DFT results

rVV10 run on InScAl4N6 [P3m1] (remark: doubtful: it includes the strain energy of another functional's geometry) finished: formation energy = -1.19 eV/atom